{"formula": "Ca2Mg3Y", "sg": "P4/mmm", "case": "(110) face, 5.4 Å slab", "xc": "HSE", "E_vac − EF [eV]": 3.21}
{"formula": "NiGaSn", "sg": "F-43m", "case": "Si_Ga, substituted fraction x = 1/8", "xc": "LDA", "D(E) averaged from about 0.4 eV below to about 0.4 eV above EF [states/eV per atom]": 0.363}
{"formula": "cubic Laves phase lanthanum dialuminide", "case": "Ge_Al, substituted fraction x = 1/16", "xc": "r²SCAN", "D(E) averaged from about 0.4 eV below to about 0.4 eV above EF [states/eV per atom]": 0.540}
{"formula": "SnSi2Ge3", "sg": "Pm", "case": "neutral Ge_Si (site 2 of 4), calculated in a cell of 24 atoms", "xc": "r²SCAN", "calculated largest energy gap near the Fermi level [eV]": 0.314, "calculated gap between the highest occupied and lowest unoccupied levels [eV]": 0.314}
{"formula": "PbCdBr2I2", "sg": "C2/m", "case": "neutral V_Pb, vs. pure elements, 36 atoms/cell", "xc": "r²SCAN", "remark": "doubtful: it includes the strain energy of another functional's geometry", "energy of formation [eV]": 4.16}
{"formula": "Ca2Pd2In3", "sg": "C2/m", "xc": "HSE", "remark": "doubtful: it includes the strain energy of another functional's geometry", "formation enthalpy [eV per atom]": -0.74}
{"formula": "CuHfP2", "sg": "P4/nmm", "xc": "GGA-PBEsol", "remark": "without LO-TO splitting", "top zone-centre optical mode [cm^-1]": 373}
{"formula": "ordered GaSb0.5As0.5", "sg": "Cmmm", "xc": "HSE", "remark": "doubtful: two programs disagree under PBEsol", "unit-cell parameter a [angstrom]": 10.00, "unit cell dimension b [angstrom]": 10.44}
{"formula": "Sc2NiAs", "sg": "Amm2", "case": "(010) surface, 7.3 Å film", "xc": "r²SCAN", "average nearest-neighbor distance ⟨dNN⟩ [angstrom]": 2.517, "extent of the slab's atomic coordinates along the surface normal [angstrom]": 5.565, "shortest interatomic distance [angstrom]": 2.430}
{"formula": "LiCaSb", "sg": "Pnma", "case": "Mg_Li, substituted fraction x = 1/8", "xc": "GGA-PBEsol", "remark": "doubtful", "calculated largest energy gap near the Fermi level [eV]": 0.361}
{"formula": "ordered Cs0.5K0.5O4Br0.5Cl0.5", "sg": "R3m", "xc": "GGA-PBEsol", "electron effective mass m* [mₑ]": 1.14}
{"formula": "Mo6C2AsP", "sg": "Amm2", "xc": "r²SCAN", "D(E) averaged from about 0.4 eV below to about 0.4 eV above EF [states/eV per atom]": 0.675}
{"formula": "EuGa4", "sg": "I4/mmm", "case": "(100) face, 8.6 Å slab", "xc": "HISS", "calculated Eg [eV]": 0.00}
{"formula": "Ag3AsS4 (silver tetrathioarsenate)", "sg": "I-42m", "case": "(100) face, 11.3 Å slab", "xc": "r²SCAN", "specific surface energy [J/m²]": 0.36}
{"formula": "CaPt2AlGe", "sg": "P4/nmm", "case": "(100) face, 8.2 Å slab", "xc": "GGA-PBEsol", "specific surface energy [J/m²]": 1.20}
{"formula": "Ti3Au3Zn3AlGa2", "sg": "P-1", "xc": "BEEF-vdW", "formation enthalpy [eV per atom]": -0.32}